gold (Au) (#225), under (110)[001] shear, all other stress components relaxed by r2SCAN (remark: past the first instability in r2SCAN) -> shortest Au–Au bond length at peak stress among bonds present in the unstrained crystal 2.82 Å, longest Au–Au bond length at peak stress (bonds as defined in the unstrained crystal) 3.12 Å